sodium cadmium manganese chloride (Na<sub>2</sub>CdMnCl<sub>6</sub>) (R3), neutral Mn self-interstitial (Mn<sub>i</sub>), 30-site supercell, all Δμ = 0 relative to the elemental phases by r2SCAN (remark: doubtful) => formation energy 1.6 eV
niobium tungsten aluminum carbide (Nb<sub>3</sub>WAl<sub>2</sub>C<sub>2</sub>) (P3m1), Si dopant on a C site (Si<sub>C</sub>) (next to 6 Nb), substituted fraction x = 1/8 by HSE06 => D(E) averaged from about 0.4 eV below to about 0.4 eV above E<sub>F</sub> 0.301 states/eV per atom
La<sub>8</sub>AgSn<sub>2</sub> intermetallic (C2/m), (010) surface, 8.0 Å thick film by HSE06 => calculated E<sub>gap</sub> 0.0 eV
titanium platinum silicide (Ti<sub>2</sub>PtSi<sub>2</sub>) (P4/mbm) by HSE12s => volume 14 Å³ per atom
Ti2Ru3Sb2 (R3m), (11-20) surface, 4.4 Å film by N12 => IP 3.8 eV
CuPS (Pnma), (010) surface, 7.1 Å thick film by HSE03 (remark: doubtful: this k-mesh is coarse for a metal) => IP 5.5 eV
MgNi2Ga (P4/mmm), (110) surface, 8.3 Å film by PBEsol (remark: doubtful) => D(E) averaged from about 0.2 eV below to about 0.2 eV above E<sub>F</sub> 0.487 states/eV per atom
Sb<sub>2</sub>SeTe<sub>2</sub> (P2<sub>1</sub>/m), two-dimensional structure, 3-layer stack by r2SCAN+D3(BJ) => EA 4.4 eV
strontium calcium uranium oxide (SrCaU<sub>2</sub>O<sub>8</sub>) (P2/m), neutral O vacancy (V<sub>O</sub>) (site 2 of 4), 24-site supercell, all Δμ = 0 relative to the elemental phases by PBEsol => formation energy 3.3 eV
Sc2CoSiGe (C2/m), (010) surface, 5.9 Å film by r2SCAN => D(E) averaged from about 0.2 eV below to about 0.2 eV above E<sub>F</sub> 0.811 states/eV per atom
hafnium nickel silicide (Hf<sub>2</sub>NiSi<sub>2</sub>) (P4/mbm) by HISS => D(E) averaged from about 0.2 eV below to about 0.2 eV above E<sub>F</sub> 0.258 states/eV per atom
Sc<sub>4</sub>NiIn<sub>3</sub> intermetallic (P4/mmm), neutral Sc vacancy (V<sub>Sc</sub>) (13-fold site), calculated in a cell of 32 atoms by PBEsol => D(E) averaged from about 0.4 eV below to about 0.4 eV above E<sub>F</sub> 0.694 states/eV per atom, spin polarization around the Fermi energy 9.24 %, largest on-site spin moment 0.358 μB
BaSrIr4CuSb3 (I212121) by TM (remark: doubtful: it includes the strain energy of another functional's geometry) => formation enthalpy -0.4 eV/atom
CdHg3ZnSe5 (Imm2), Bi substituting for Se (site 4 of 5), 1 in 15 by WC (remark: doubtful: it includes the strain energy of another functional's geometry) => energy of substitution 2.2 eV
Sc3AgIn2 (P4/mmm), (110) surface, 4.7 Å film by r2SCAN+SOC => calculated E<sub>gap</sub> 0.0 eV
lithium niobium vanadium selenide (Li<sub>2</sub>NbVSe<sub>4</sub>) (P-6m2), (11-20) surface, 5.1 Å thick film by r2SCAN => work function 4.6 eV
scandium indium aluminum nitride (Sc<sub>3</sub>InAl<sub>2</sub>N<sub>6</sub>) (Pmmm), B dopant on an Al site (B<sub>Al</sub>), substituted fraction x = 1/8 by PBE0 => calculated width of the largest electronic gap close to E<sub>F</sub> 2.696 eV, calculated energy gap between occupied and unoccupied states 2.696 eV
CaMgSbI (R-3m), two-dimensional structure, 2-layer stack by rVV10 => calculated smallest direct gap 1.957 eV
AuSnSb (P3m1), neutral Au vacancy, 27-atom cell, from the pure elements by TM (remark: doubtful: it includes the strain energy of another functional's geometry) => formation energy 0.7 eV
FeMn<sub>4</sub>CoPt<sub>4</sub> intermetallic (Amm2) by r2SCAN (remark: doubtful) => formation enthalpy -0.3 eV/atom
ruthenium nickel silicide (RuNi<sub>4</sub>Si<sub>10</sub>) (R-3m) by PET-OMat-S (machine-learned potential) => elastic stiffness constant C<sub>44</sub> 37.19 GPa, Poisson's ratio from the Hill-averaged bulk and shear moduli 0.390
Heusler ScPd<sub>2</sub>In by r2SCAN => cell length a 6.533 angstrom
Nb2Cr3Si (P63/mmc), Ge substituting for Si, 1 in 6 by r2SCAN => D(E) averaged from about 0.4 eV below to about 0.4 eV above E<sub>F</sub> 0.517 states/eV per atom
IrCo7 (Fm-3m), neutral Ir-on-Co antisite (next to 12 Co), 32-atom cell, Ir-rich by r2SCAN => formation energy 0.1 eV
Sc2In3GaN6 (Pm), neutral Sc vacancy (site 1 of 2), 24-atom cell, from the pure elements by PET-OMat-S (machine-learned potential) => formation energy 8.6 eV
Na<sub>2</sub>MoCl<sub>5</sub>F (Cm) by LDA => total magnetic moment per atom 0.2 μ_B/atom
lutetium zirconium titanium oxide (Lu<sub>4</sub>ZrTi<sub>3</sub>O<sub>14</sub>) (R-3m) by OFR2 (remark: doubtful: it includes the strain energy of another functional's geometry) => formation enthalpy -3.5 eV/atom
SrAg<sub>6</sub>Sn<sub>2</sub> intermetallic (P4/mmm), Cu dopant on an Ag site (Cu<sub>Ag</sub>) (14-fold site), substituted fraction x = 1/24 by HSE06 => D(E) averaged from about 0.4 eV below to about 0.4 eV above E<sub>F</sub> 0.250 states/eV per atom
magnesium selenide (MgSe<sub>2</sub>) (R-3m), neutral Mg on the Se site (Mg<sub>Se</sub>), calculated in a cell of 24 atoms by HSE06 => calculated width of the largest electronic gap close to E<sub>F</sub> 0.303 eV, calculated energy gap between occupied and unoccupied states 0.303 eV
SnGe3Si10 (Cm), P substituting for Ge (site 1 of 3), 1 in 6 by r2SCAN => cell length a 27.92 angstrom, lattice parameter b 3.947 angstrom, lattice constant c 5.515 angstrom, avg. dopant–NN distance (4 neighbors) 2.352 angstrom, relative change in mean atomic volume -1.228 %
magnesium zinc oxide (Mg<sub>3</sub>Zn<sub>4</sub>O<sub>7</sub>) (Imm2), La dopant on a Mg site (La<sub>Mg</sub>) (site 2 of 2), substituted fraction x = 1/6 by SevenNet-l3i5 (machine-learned potential) => energy of substitution -0.3 eV
MnAl intermetallic (Pm-3m), Pt dopant on an Al site (Pt<sub>Al</sub>), substituted fraction x = 1/16 by PBEsol => D(E) averaged from about 0.4 eV below to about 0.4 eV above E<sub>F</sub> 1.044 states/eV per atom, spin polarization around the Fermi energy -64.97 %, net spin magnetic moment per cell 30.38 μB, largest on-site spin moment 1.886 μB